{"formula": "monoclinic zirconia", "sg": "P2₁/c, no. 14", "case": "chlorine at the oxygen position adjacent to the zirconium vacancy", "xc": "DFT-HSE06", "remark": "Cl_O–v_Zr can rearrange into a lower defect; v_Zr can rearrange into a lower defect", "pairing energy (isolated defects minus complex) for Fermi level in the middle of the gap [eV]": 3.13, "pairing energy (isolated defects minus complex) for Fermi level at the conduction band minimum [eV]": 2.67}
{"formula": "lithium orthogermanate", "sg": "Cmcm, no. 63", "case": "neutral lithium vacancy, 8g (0.15, 0.27, 0.25), lithium-rich growth", "xc": "DFT-r2SCAN", "defect formation energy (no ionic relaxation) [eV]": 5.35, "net moment change [μB]": 1}
{"formula": "zirconium sulfide Zr₂S", "sg": "Pnnm, no. 58", "case": "(110) surface, outermost layer Zr, subsurface Zr and S", "xc": "DFT-r2SCAN", "work function [eV]": 3.22}
{"formula": "anticotunnite magnesium silicide", "case": "(101) surface, outermost layer MgSi, subsurface Mg", "xc": "DFT-r2SCAN", "work function [eV]": 3.83}
{"formula": "SrCu₄Sn₂ intermetallic", "sg": "I4/mcm, no. 140", "case": "(101) surface, outermost layer Cu, subsurface Sn", "xc": "DFT-r2SCAN", "out-of-plane displacement of outer copper atoms (positive away from the slab centre) [angstrom]": -0.42}
{"formula": "ordered Hg₀.₂₅Cd₀.₇₅Te", "sg": "P4̄m2, no. 115", "case": "cadmium self-interstitial", "xc": "DFT-HSE06", "transition level ε(2+/1+) measured from the VBM [eV]": 1.09, "transition level ε(2+/1+) measured down from the CBM [eV]": 0.03, "transition level ε(1+/0) measured from the VBM [eV]": 1.11, "transition level ε(1+/0) measured down from the CBM [eV]": 0.00}
{"formula": "Rb₂CdSe₂O₆", "sg": "R3̄m, no. 166", "case": "nitrogen at the oxygen position", "xc": "r²SCAN with HSE06 band edges", "FWHM at 300 K of the luminescence from electron capture by a centre of charge 0 [eV]": 0.59}
{"formula": "Lu0.875Sc0.125VO4", "sg": "I41/amd", "case": "random alloy", "xc": "DFT-r2SCAN", "ΔHf [eV per atom]": -3.23}